Computed values

DFT (r2SCAN) run on Cl6FrRbTi (F-43m), cell parameters taken from FrCsTiCl6 finished: static εr = 7.9
hybrid DFT (HSE06) run on GaLaPd2 (R-3m) finished: K0 = 88 GPa
hybrid DFT (HSE06) run on Ge4PdPt (P4/mmm) finished: frequency of the lowest Γ-point optical mode (negative values denote imaginary frequencies) = 64.70 cm⁻¹
DFT (r2SCAN) run on ordered Si0.5Ge0.25Sn0.25 (R3m), +1.6% isotropic strain within the (0001) plane finished: lattice parameter along the a axis = 4.139 Å, cell length c = 20.01 Å, density = 4.153 g/cc, mean nearest-neighbor separation = 2.465 Å, shortest Sn nearest-neighbour distance = 2.583 Å, largest Sn–ligand distance in the first coordination shell = 2.605 Å